| crystal | space group | case | functional | surface energy σ [J/m2] |
|---|---|---|---|---|
| sodium zinc antimonide (NaZnSb) | P4/nmm | (100)-oriented surface, 6.7 Å film | DFT-PBE | 0.4 |
| AlBN₂ | Pmc2₁ | (010)-oriented surface, 10.0 Å film | DFT-PBEsol | 2.9 |